DFT results

- Cr$_4$SeS$_5$ (No. 5): r2SCAN+rVV10 total magnetic moment per atom 1.20 Bohr magnetons per atom